We ran r2SCAN ΔSCF on r2SCAN+rVV10 geometries on a Cl atom (in Cl4Mo; bonded to Mo, and to 3 Mo of the surface; one of 2 alike) of the adsorbed product of the step MoCl5 → MoCl4* + Cl* on bare Mo(110) surface (adsorbed at a surface density of 0.89 × 10¹⁴ per cm²) (remark: not checked against measurements; the product may have lower forms) and found that its core-level Cl 2p3/2 binding-energy shift (relative to Cl bonded to H in gaseous HCl, after adding the adsorbate-free surface's work function) is -3.30 eV, its initial-state part of the Cl 2p3/2 shift (relative to Cl bonded to H in gaseous HCl, after adding the adsorbate-free surface's work function) is 1.04 eV and its final-state (screening) part of the Cl 2p3/2 shift (relative to Cl bonded to H in gaseous HCl, after adding the adsorbate-free surface's work function) is -4.34 eV.